Formula & Case & Method & Remark & Core-level Se 3d binding-energy shift (relative to the mean line inside the monolayer WSe2 without the defect) [eV] \\
\hline
amorphous HfO$_2$ film on a monolayer of WSe$_2$ & Se atom (bonded to 3 W at 2.49 to 2.50 Å; 3.5 Å from the defect's centre; 1.4 Å into the monolayer WSe2 from the other interface) at a Se vacancy (charge 0; 1.6 Å into the monolayer WSe2 from the interface) in a stack & HSE06 ΔSCF on HSE06+D3(BJ) geometries & atoms' shifts narrowly missed their lab check; one small model of the interface & -0.14 \\